[DFT (PBEsol)] OH-terminated α-cristobalite SiO2(101) with 4.9 single Si-OH groups per nm², band of the bend of OH bonded to Si (mixed with the Si-O stretch of OH bonded to Si; the 3rd highest in wavenumber of 4 such; one mode per cell) at the reacting site after the step O-H* + Si(nPr)(OMe)3 → O-Si(nPr)(OMe)2* + MeOH, 1.6 nm² supercell (remark: such values missed their lab check in r2SCAN+rVV10; the product may have lower forms): harmonic frequency = 926 1/cm
[binary-encounter-Bethe (BEB) theory on G0W0 levels//ωB97X-D3(BJ)] gaseous RuBr(CO)3, name: bromotricarbonylruthenium (remark: not checked against measurements): total ionisation cross section σ_ion for 10 eV electrons = 0.312 Å², total ionisation cross section σ_ion for 12 eV electrons = 1.60 Å², total ionisation cross section σ_ion for 15 eV electrons = 3.73 Å², total ionisation cross section σ_ion for 20 eV electrons = 7.30 Å², total ionisation cross section σ_ion for 30 eV electrons = 13.0 Å², total ionisation cross section σ_ion for 50 eV electrons = 17.7 Å²
[r2SCAN+rVV10//rev-vdW-DF2] reaction Ir(hfac)(CO)2(g) + 25/2 H2(g) → Ir(s) + 2 CO2(g) + 5 CH4(g) + 6 HF(g), hfac: hexafluoroacetylacetonate (remark: this method missed its lab check, putting depositions too far uphill): reaction energy without zero-point or thermal corrections = -10.87 eV, Gibbs free energy of reaction at 200 °C and 1 bar partial pressure of each gas = -9.77 eV, Gibbs free energy of reaction at 300 °C and 1 bar partial pressure of each gas = -9.91 eV, Gibbs free energy of reaction at 400 °C and 1 bar partial pressure of each gas = -10.00 eV
[DD-r2SCAN] 4H-SiC [P63mc], Ti on Si's site next to a vacancy of Si, in its lowest form at each charge (remark: not checked against measurements): relaxation volume in charge state -3 with the Fermi level at the valence band maximum = 8.7 Å³, relaxation volume ΔV_rel of the -3 charge state, Fermi energy at the conduction band edge = 7.2 Å³, biaxial strain coefficient of the formation energy ((001) plane, tensile strain positive) in charge state -3, Fermi energy at the valence-band maximum = -239 meV/%, lowest slope of formation energy vs. tensile strain among defect orientations, uniaxial stress along [100], charge -3, Fermi level at the valence band maximum = -117 meV/%, maximum strain derivative of the defect formation energy over orientations, uniaxial tension along [100], charge state -3, Fermi level at the VBM = -75 meV/%
[LC-ωPBE-D3(BJ)/SMD//B3LYP-D4] aqueous cleavage of the Ge-Si bond of Ge(OH)2-Si on an edge of a ten-atom cage cut from silicon and capped with H, as on a (100) face, with Si elsewhere (a cluster model of SiGe) by water, neat H₂O, 3 added explicit H₂O, associative route other than the lowest-lying one located (remark: this method missed its lab check; ωB97M-V's barriers for Ge and SiGe are far above those from measured etch rates): Gibbs free energy of activation ΔG‡ at 25 °C for the greatest climb from the reactants or any previously reached minimum = 150.8 kJ/mol
[r2SCAN+rVV10] (100)-(2×1) Si0.5Ge0.5 with one F on each dimer atom, etch step H(g) → H (on its neighbour Si), with the surface's Ge-Si parted (the first reaction of H• near the Ge-Si back bond of (*Si)2(*SiF)GeF), near the site: one Si atom starts bonded to Si at 2.35, Ge at 2.39, Ge at 2.40, Ge at 2.40 Å, 1.22 nm² cell (remark: not checked against measurements; one random arrangement of the alloy): ΔE from the separated reactants to the product = -1.24 eV
[r2SCAN on HSE06 geometries] monoclinic zirconium dioxide, Cr_Zr center, charge +1, spin 1/2, about C1 symmetry, nucleus: Cr with 6 O at 1.62 to 2.28 Å, part of the defect and with the most spin (remark: transition-metal guests' couplings missed their lab check; the orbital term is left out, and may be large; in a test radical the isotropic part was over 25% off the all-electron value): axial part (A∥ − A_iso)/2 of the ⁵³Cr hyperfine tensor = 25.3 MHz
[r2SCAN molecular dynamics] hydroxylated monoclinic HfO2(001), with 7.6 bridging OH per nm², then modified (OH replaced by Br: 0.9 per nm²), recoil ejection of HfBr from the surface, kick along the outward normal to the group HfBr as a whole, which has 6 Hf-O bonds to the surface and whose Hf lies 2.44 Å below the highest atom, 1.06 nm² cell at 0 K, one trajectory after a recoil of 17.0 eV, the departing fragment being the kicked atoms with any ligands that hung on them, less any that have broken away (remark: may be off, as the trajectory didn't conserve energy well): spin moment integrated in the departing fragment's atomic spheres at 14.8 fs = 0.00 μB, spin moment integrated in the departing fragment's atomic spheres at 31.3 fs = 0.00 μB, spin moment integrated in the departing fragment's atomic spheres at 47.8 fs = 0.00 μB, spin moment integrated in the departing fragment's atomic spheres at 65.8 fs = 0.00 μB, spin moment integrated in the departing fragment's atomic spheres at 88.3 fs = 0.00 μB, spin moment integrated in the departing fragment's atomic spheres at 115.3 fs = 0.00 μB
[PBEsol on r2SCAN geometries] titanium monocarbide (TiC) [Fm-3m], vacancy-assisted antimony migration, Ti-site species + V_Ti pair, chemical-potential range cut off by elemental precipitation or spontaneous vacancies, stability against other compounds not imposed (remark: the same calculation in r2SCAN missed its lab check; a lower path may be missing; diffusion in real samples may be far faster): activation energy for diffusion including vacancy formation in the titanium-rich limit = 8.18 eV, activation energy for diffusion including vacancy formation in the carbon-rich limit = 7.51 eV
[a collision-limit estimate on ωB97M(2)//PBE0-D3(BJ)] gas-phase reaction Ta(SiH3)F4 → TaF4 + SiH3 (remark: not checked against measurements): upper limit of log10 k∞ (k∞ in s⁻¹) at 200 °C = -7.2, upper limit of log10 k∞ (k∞ in s⁻¹) at 300 °C = -2.8, upper limit of log10 k∞ (k∞ in s⁻¹) at 400 °C = 0.2
[harmonic transition-state theory on RPBE//rev-vdW-DF2] the reaction MoF6* + SiCl3* → MoF5* + SiCl3F* on Si-terminated Mo5Si3(110) (remark: further bonds break past the saddle): base-10 logarithm of the per-site forward rate constant in s⁻¹ at 200 °C and unit coverages = -0.6, base-10 logarithm of the per-site forward rate constant in s⁻¹ at 300 °C and unit coverages = 1.8, base-10 logarithm of the per-site forward rate constant in s⁻¹ at 400 °C and unit coverages = 3.5, log10 of the reverse rate constant in s⁻¹ at 300 °C, per site at unit coverages = -3.0
[harmonic transition-state theory on RPBE//rev-vdW-DF2] reaction O3* → O2* + O* on Ru(10-15) precovered with 2.2 TMM per nm², 1.35 nm² cell, tmm: trimethylenemethane (remark: the layer rearranges into a lower form than its reference; an adsorbed state may be short-lived; it may split as it lands; the layer has a lower arrangement that the search missed; the layer rearranges into a higher form than its reference, and a lower one may exist; the search may have missed a lower arrangement of the layer; the barrier may be far too high, as the top wasn't joined to the reactant; no saddle, as the path falls straight to the products; further bonds break past the saddle): log10 of the reverse rate constant in s⁻¹ at 300 °C, per site at unit coverages = -22.9
[transition-state theory with Eckart tunneling on ωB97M-V//ωB97X-D3(BJ)] gas-phase ligand exchange MoHCp(CO)3 + SiH3N(CH3)2 → Mo(N(CH3)2)Cp(CO)3 + SiH4 (remark: not checked against measurements; part of the path wasn't followed, so the barrier may be higher): log10 of the fraction of collisions leading to reaction at 100 °C (high-pressure limit) = -41.7, log10 of the fraction of collisions leading to reaction at 200 °C (high-pressure limit) = -34.4, log10 of the fraction of collisions leading to reaction at 300 °C (high-pressure limit) = -29.6, log10 of the fraction of collisions leading to reaction at 400 °C (high-pressure limit) = -26.2
[r2SCAN+rVV10] adsorbate-free InAs(001)-β2(2×4), reaction In(CH3)3(g) → In(CH3)2* + CH3* (dissociative adsorption; In(CH3)2 goes to the As atom and CH3 to the In atom) at a threefold atom at the trench's edge and the dimer atom that it bears (bare In and bare As), surface cell area 2.96 nm²: d(In-As) of the new bond, product = 2.61 angstrom, d(C-In) of the new bond, product = 2.19 angstrom
[DD-r2SCAN] theta-aluminum oxide, Vac_O center, O site type: 3 × Al at mean 1.79 Å, spin polarization 0 μB at q = 0 and 1 μB at q = -1 (remark: such values missed their lab check): vertical photoionisation energy for electron release from charge state -1 = 2.23 eV, vertical emission energy for radiative hole capture at charge state -1 = 6.42 eV
[BEEF-vdW on rescaled rev-vdW-DF2 geometries] H migration toward the surface in the N-terminated ε-phase TaN(10-11) slab, hydrogen at 1.2 atoms per nm², moving from its lowest energy minimum at depths of 2.15 to 4.3 Å to its lowest at depths up to 2.15 Å (remark: not checked against measurements; the saddle leads to a state with a displaced host atom; not the effective barrier, as the route passes a lower minimum that would trap the atom): energy of the saddle point relative to the starting site, without zero-point energy = 0.98 eV